formula  symmetry  case  method  remark  result
rhenium  P6_3/mmc, hexagonal  arsenic on a rhenium site at an I2-type (0001) stacking fault  r2SCAN meta-GGA  this method missed its lab check; the reference site may not be converged  Δγ per 1% of sites (dilute random solution estimate) 28.1 mJ/m²
aluminum  Fm-3m, cubic  Bi replacing Al at the coherent twin interface with (111) twin plane  r2SCAN (VASP)  this method missed its lab check  Δγ per 1% of sites (dilute random solution estimate) -4.7 mJ/m²
platinum  Fm-3m, cubic  Pt-site Cu at the (111) ISF  r2SCAN meta-GGA  this method missed its lab check  Δγ per 1% of sites (dilute random solution estimate) -2.7 mJ/m²
Ag  Fm-3m  Sn on Ag's site at the intrinsic stacking fault on (111)  r2SCAN (VASP)  this method missed its lab check  Δγ per 1% of sites (dilute random solution estimate) -1.8 mJ/m²
iridium  Fm-3m, cubic  Ir-site Co at the (111) ISF  r2SCAN meta-GGA  this method missed its lab check  Δγ per 1% of sites (dilute random solution estimate) -12.3 mJ/m²
indium(III) antimonide  F-43m, cubic  In-site As at the (111) ISF, charge 0  r2SCAN (VASP)  not checked against measurements; the reference site may not be converged; no larger than its uncertainty  change in the fault energy per 1% of sites (of the In sites, estimated for a dilute random solution) -0.4 mJ/m²
osmium  P6_3/mmc, hexagonal  niobium on an osmium site at an I2-type (0001) stacking fault  r2SCAN meta-GGA  this method missed its lab check  Δγ per 1% of sites (dilute random solution estimate) -11.7 mJ/m²
ruthenium metal  P6_3/mmc, hexagonal  Ta solute atom at an Ru lattice site near the I1 SF on (0001)  r2SCAN meta-GGA  this method missed its lab check  Δγ per 1% of sites (dilute random solution estimate) -8.8 mJ/m²
copper  Fm-3m, cubic  Cu-site As at the (111) ISF  r2SCAN meta-GGA  this method missed its lab check  Δγ per 1% of sites (dilute random solution estimate) -11.0 mJ/m²
gold  Fm-3m, cubic  Bi replacing Au at the coherent twin interface with (111) twin plane  r2SCAN (VASP)  this method missed its lab check  Δγ per 1% of sites (dilute random solution estimate) -1.4 mJ/m²
metallic rhodium  Fm-3m, cubic  In replacing Rh at the coherent twin interface with (111) twin plane  r2SCAN meta-GGA  this method missed its lab check  Δγ per 1% of sites (dilute random solution estimate) -3.6 mJ/m²
Ti  P63/mmc  Cu on Ti's site at the I2 stacking fault on (0001)  r2SCAN meta-GGA  this method missed its lab check; this method probably overstates the magnetism  Δγ per 1% of sites (dilute random solution estimate) -14.6 mJ/m²
gallium(III) arsenide  F-43m, cubic  Tl replacing Ga at the coherent twin interface with (111) twin plane, a rotation twin, charge 0  r2SCAN (VASP)  not checked against measurements; no larger than its uncertainty  change in the fault energy per 1% of sites (of the Ga sites, estimated for a dilute random solution) -0.1 mJ/m²
indium(III) arsenide  F-43m, cubic  In-site B at the (111) ISF, charge 0  r2SCAN (VASP)  not checked against measurements; no larger than its uncertainty  change in the fault energy per 1% of sites (of the In sites, estimated for a dilute random solution) 0.0 mJ/m²
silicon  Fd-3m, cubic  Ge replacing Si at the coherent twin interface with (111) twin plane, charge 0  r2SCAN (VASP)  not checked against measurements; no larger than its uncertainty  Δγ per 1% of sites (dilute random solution estimate) 0.0 mJ/m²
boron phosphide  F-43m, cubic  As replacing P at the coherent twin interface with (111) twin plane, a rotation twin, charge 0  r2SCAN (VASP)  not checked against measurements; no larger than its uncertainty  change in the fault energy per 1% of sites (of the P sites, estimated for a dilute random solution) -0.1 mJ/m²
zirconium  P6_3/mmc, hexagonal  hafnium on a zirconium site at an I2-type (0001) stacking fault  r2SCAN meta-GGA  this method missed its lab check  Δγ per 1% of sites (dilute random solution estimate) 0.2 mJ/m²